First-principles data

We ran MS0 on Ti3MoIr [Cmcm, #63] (remark: doubtful: it includes the strain energy of another functional's geometry) and found that its ΔE_f is -0.56 eV per atom.

When Ag4Hg2Sn2Se3S5 [P1, #1] is calculated with MS-PBEl (remark: doubtful: it includes the strain energy of another functional's geometry), the ΔE_f is -0.17 eV per atom.

When a sheet of Nb5Se2 [I4/mmm, #139] (1 layer) is calculated with MS-B86bl (remark: doubtful: it includes the strain energy of another functional's geometry), the ΔE_f is -0.44 eV per atom.

When Zr2GaSeS3 [C2/m, #12] is calculated with PET-OMat-S (machine-learned potential), the ΔE_f is -1.26 eV per atom.